Simulation summary

TaIr3 (P63/mmc); r²SCAN; phonon-limited resistivity at 300 K: 9.4 μΩ cm
Sn$_2$Y$_2$Cu$_2$As$_3$P (Cm, #8); HSE; energy of formation: -0.70 eV/atom